* PdZnF6 (space group R-3), (11-20) surface, 7.5 Å film: PBEsol surface energy 0.68 J/m^2
* La6NiSn2 (space group Fm-3m, No. 225), (111) facet, 17.6 Å thin film: PBEsol surface energy 0.73 J/m^2
* Ba2MgAl2As4 (space group C2/m), (010) surface, 8.1 Å film: LDA (remark: doubtful: it includes the strain energy of another functional's geometry) surface energy 0.94 J/m^2
* In2Ge (space group Fm-3m, No. 225), (110) facet, 4.8 Å thin film: PET-OMAD-S (machine-learned potential) surface energy 0.49 J/m^2
* Ti2NbMo3 (space group Amm2), (010) surface, 4.4 Å film: r2SCAN surface energy 2.48 J/m^2
* Ga2AlNP2 (space group I-4m2, No. 119), (100) facet, 7.3 Å thin film: PET-OMat-S (machine-learned potential) surface energy 0.75 J/m^2
* Y4ScS4 (space group I4/m, No. 87), (101) facet, 9.1 Å thin film: HSE06 (remark: doubtful: it includes the strain energy of another functional's geometry) surface energy 1.09 J/m^2
* Rh5AgIn4 (space group P4/mmm, No. 123), (110) facet, 9.0 Å thin film: r2SCAN surface energy 1.40 J/m^2
* ScTiIrNi (space group F-43m), (110) surface, 10.9 Å film: r²SCAN+rVV10 surface energy 1.81 J/m^2
* IrSbAs (space group P2_1/c, No. 14), (100) facet, 11.6 Å thin film: PBEsol surface energy 1.29 J/m^2
* Ba2CdBi2 (space group Cmc21), (100) surface, 10.0 Å film: PBEsol surface energy 0.64 J/m^2
* Ag2Se (space group Pnma, No. 62), (010) facet, 9.6 Å thin film: HISS+SOC (remark: doubtful: it includes the strain energy of another functional's geometry) surface energy 0.17 J/m^2